r2SCAN meta-GGA predicts that ScPtGa (P-62m, no. 189) has a bulk elastic modulus of 137 GPa.
r2SCAN meta-GGA predicts that CoRhPt2Sn4 (P2/m, no. 10) has a bulk elastic modulus of 143 GPa.
r2SCAN+rVV10 gives AcOBr (P4/nmm, no. 129) a bulk elastic modulus of 63 GPa.
r2SCAN meta-GGA gives Ce2NiN2 (I4/mmm) a bulk elastic modulus of 141 GPa.
r2SCAN meta-GGA gives B2 NiGa a bulk elastic modulus of 178 GPa.
r2SCAN meta-GGA predicts that ScMoGe (I4/mmm, no. 139) has a bulk elastic modulus of 136 GPa.
DFT (PBE) predicts that Ti3W2B10 (R-3m) has a bulk elastic modulus of 278 GPa.
r2SCAN+rVV10 gives half-Heusler ScAuSn a bulk elastic modulus of 105 GPa.
r2SCAN meta-GGA gives ZrNi4B (P6/mmm) a bulk elastic modulus of 212 GPa.
r2SCAN+rVV10 predicts that Cs2WSe4 (Pnma) has a bulk elastic modulus of 16 GPa.
r2SCAN+rVV10 gives Lu2MgSe4 (Fd-3m) a bulk elastic modulus of 61 GPa.
DFT (PBE) predicts that Sc3RuC4 (Immm, no. 71) has a bulk elastic modulus of 181 GPa.
r2SCAN meta-GGA predicts that EuPdAu4 (R3m, no. 160) has a bulk elastic modulus of 117 GPa.
r2SCAN meta-GGA predicts that NbSn2 (P6222, no. 180) has a bulk elastic modulus of 121 GPa.
r2SCAN meta-GGA gives Sc3AlC4 (Immm) a bulk elastic modulus of 172 GPa.
r2SCAN meta-GGA gives MoNiP (Pnma) a bulk elastic modulus of 252 GPa.
DFT (PBE) predicts that YbBe2N2 (Fddd, no. 70) has a bulk elastic modulus of 164 GPa.
r2SCAN meta-GGA gives Eu2SiO4 (Fddd, no. 70) a bulk elastic modulus of 97 GPa.
r2SCAN+rVV10 gives Cs2PbCuCl6 (I4/mmm, no. 139) a bulk elastic modulus of 33 GPa.
r2SCAN+rVV10 predicts that α-BBO (BaB2O4) has a bulk elastic modulus of 48 GPa. In experiments on BaB2O4 (phase not stated), the bulk modulus is 60.6 GPa.
DFT (PBE) predicts that PrOs2B2 (Fddd, no. 70) has a bulk elastic modulus of 194 GPa.
r2SCAN meta-GGA gives NbPdP8 (P-1, no. 2) a bulk elastic modulus of 93 GPa.
DFT (PBE) predicts that TaV3B4 (Pmm2, no. 25) has a bulk elastic modulus of 273 GPa.
r2SCAN meta-GGA predicts that Sc3Al2N4 (P-3m1, no. 164) has a bulk elastic modulus of 184 GPa.